According to HSE06 on r2SCAN geometries, a hydroxyl's O at interstitial H (charge +1) in a-InGaZnO₄ at a low density of 5.24 g/cm³ (remark: such values missed their lab check; a learned potential made the glass; some sites aren't minima in HSE06; some sites include a lasting rearrangement of the glass) has a mean magnitude of the ¹⁷O quadrupolar coupling constant C_Q over 31 sites of 6.36 MHz, a 31-site minimum of the magnitude of C_Q = eQV_zz/h for O-17 of 5.05 MHz, a 31-site maximum of the magnitude of C_Q = eQV_zz/h for O-17 of 7.75 MHz, a spread (1 s.d.) in the absolute value of the nuclear quadrupole coupling constant C_Q of ¹⁷O among 31 sites of 0.74 MHz, an average absolute ¹⁷O quadrupole coupling constant C_Q for the 5 sites where O is bonded to 1 Ga and 1 Zn of 6.99 MHz and a size of the quadrupole coupling C_Q of ¹⁷O (mean over the 4 sites where it's bonded to 2 In) of 6.71 MHz.

According to r²SCAN, the O atom (of those within 4 Å) whose 1s level changes most at an O vacancy holding one H (charge -1; with two electrons trapped on metals) in amorphous indium gallium zinc oxide with an atomic ratio of In:Ga:Zn = 1:1:4 (remark: such values missed their lab check; a learned potential made the glass; most sites may ionize in a larger cell; some sites include a lasting rearrangement of the glass; most sites are probably less stable than at charge +1) has a mean magnitude of the ¹⁷O quadrupolar coupling constant C_Q over 12 sites of 3.04 MHz, a 12-site minimum of the magnitude of C_Q = eQV_zz/h for O-17 of 1.09 MHz, a 12-site maximum of the magnitude of C_Q = eQV_zz/h for O-17 of 5.07 MHz and a spread (1 s.d.) in the absolute value of the nuclear quadrupole coupling constant C_Q of ¹⁷O among 12 sites of 1.09 MHz.